transition-state theory on optB88-vdW//r²SCAN+rVV10 predicts that bis(cyclopentadienyl)dimethylhafnium adsorbed on a full inhibitor layer of acetic acid (bound by AcOH → C2H3O2* + ½ H2; 7.6 per nm²) on bare Ru(0001) (1.57 nm² cell, gas at 10 Pa) (remark: not checked against measurements; with estimated vibrations) has a log10 of the equilibrium fractional coverage by the intact molecule, ignoring reactions (250 °C) of -8.8.
transition-state theory on optB88-vdW//r²SCAN+rVV10 gives (tert-butylimido)tris(dimethylamido)tantalum adsorbed on a full inhibitor layer of butanethiol (bound by BuSH → C4H9S* + ½ H2; 6.1 per nm²) on bare (111) face of copper (1.48 nm² cell, gas at 10 Pa) (remark: not checked against measurements; with estimated vibrations) a log10 of the equilibrium fractional coverage by the intact molecule, ignoring reactions (250 °C) of -8.9.
transition-state theory on optB88-vdW//r²SCAN+rVV10 gives H2 adsorbed on amorphous TiO2 with 4.1 OH per nm², carrying the product of O-H* + Ru(acac)3 → O-Ru(acac)2* + Hacac (1.46 nm² cell, gas at 10 Pa) (remark: not checked against measurements; one patch of a glass that a learned potential made; the precursor's own reaction is doubtful) a log10 of the equilibrium fractional coverage by the intact molecule, ignoring reactions (250 °C) of -8.4.
transition-state theory on HSE06-D3(BJ)//r²SCAN+rVV10 gives bis(ethylcyclopentadienyl)ruthenium adsorbed on a full inhibitor layer of phenol (bound by phenol + OH* → C6H5O* + H2O; 4.1 per nm²), less one molecule per cell, on amorphous SiO2 with 4.1 OH/nm² (1.45 nm² cell, gas at 10 Pa) (remark: not checked against measurements; one patch of a glass that a learned potential made; the slab has a lower form; with estimated vibrations) a log10 of the equilibrium fractional coverage by the intact molecule, ignoring reactions (250 °C) of -6.2.
transition-state theory on r²SCAN+rVV10 predicts that H2 adsorbed on TiN(111), with a full layer of O in the places of the next N, and H on one O in three, carrying the product of O-H* + Ru(tmm)(CO)3 → O-Ru(CO)3(tmm·H)* (0.93 nm² cell, gas at 10 Pa) (remark: not checked against measurements; the precursor's own reaction is doubtful; the reference surface relaxed to a lower form) has a log10 of the equilibrium fractional coverage by the intact molecule, ignoring reactions (250 °C) of -8.0.
transition-state theory on HSE06-D3(BJ)//r²SCAN+rVV10 gives (cyclopentadienyl)tris(dimethylamido)hafnium adsorbed on a full inhibitor layer of benzotriazole (bound by benzotriazole + OH* → C6H4N3* + H2O; 4.2 per nm²) on amorphous HfO2 with 6.7 OH per nm² (1.19 nm² cell, gas at 10 Pa) (remark: not checked against measurements; one patch of a glass that a learned potential made; with estimated vibrations) a log10 of the equilibrium fractional coverage by the intact molecule, ignoring reactions (250 °C) of -6.9.
transition-state theory on rev-vdW-DF2//r²SCAN+rVV10 gives H2 adsorbed on amorphous Ta2O5 with 4.7 OH per nm², carrying the product of Ru(chd)(CO)3 → Ru(chd)(CO)2* + CO (1.27 nm² cell, gas at 10 Pa) (remark: not checked against measurements; one patch of a glass that a learned potential made; the precursor's own reaction is doubtful; the slab has a lower form) a log10 of the equilibrium fractional coverage by the intact molecule, ignoring reactions (250 °C) of -7.5.
transition-state theory on optB88-vdW//r²SCAN+rVV10 gives bis(ethylcyclopentadienyl)ruthenium adsorbed on θ-phase TaN(0001) capped by one monolayer of NH in the next N positions (0.89 nm² cell, gas at 10 Pa) (remark: not checked against measurements; a structure isn't fully relaxed; crowded by its periodic images; its electronic state is in doubt) a log10 of the equilibrium fractional coverage by the intact molecule, ignoring reactions (250 °C) of -2.9.
transition-state theory on HSE06-D3(BJ)//r²SCAN+rVV10 predicts that H2 adsorbed on amorphous MoO3 with 4.1 OH per nm² (a model of molybdenum's native oxide), carrying the product of Ru(chd)(CO)3 → Ru(chd)(CO)2* + CO (1.46 nm² cell, gas at 10 Pa) (remark: not checked against measurements; its electronic state is in doubt; one patch of a glass that a learned potential made; the precursor's own reaction is doubtful) has a log10 of the equilibrium fractional coverage by the intact molecule, ignoring reactions (250 °C) of -8.5.
transition-state theory on ωB97M-V//r²SCAN+rVV10 gives H2 adsorbed on amorphous WO3 with 4.1 OH per nm² (a model of tungsten's native oxide), carrying the product of MoF6 → MoF5* + F* (1.46 nm² cell, gas at 10 Pa) (remark: not checked against measurements; one patch of a glass that a learned potential made; the precursor's own reaction is doubtful) a log10 of the equilibrium fractional coverage by the intact molecule, ignoring reactions (250 °C) of -7.6.
transition-state theory on rev-vdW-DF2//r²SCAN+rVV10 predicts that tetrakis(dimethylamido)hafnium adsorbed on a full inhibitor layer of (dimethylamino)trimethylsilane (bound by SiMe3(NMe2) → SiC3H9* + C2H6N*; 1.2 per nm²), less one molecule per cell, on (110) face of tungsten with a half monolayer of atomic oxygen adsorbed in threefold hollow positions (2×1 periodicity) (1.70 nm² cell, gas at 10 Pa) (remark: not checked against measurements; with estimated vibrations) has a log10 of the equilibrium fractional coverage by the intact molecule, ignoring reactions (250 °C) of 0.0.
transition-state theory on r²SCAN+rVV10 predicts that bis(acetylacetonato)dioxomolybdenum adsorbed on a full inhibitor layer of (dimethylamino)trimethylsilane (bound by SiMe3(NMe2) + H* → SiC3H9* + C2H7N; 2.7 per nm²), less one molecule per cell, on amorphous Al2O3 with 7.2 OH per nm² (1.11 nm² cell, gas at 10 Pa) (remark: not checked against measurements; crowded by its periodic images; one patch of a glass that a learned potential made; the slab has a lower form; with estimated vibrations) has a log10 of the equilibrium fractional coverage by the intact molecule, ignoring reactions (250 °C) of -2.0.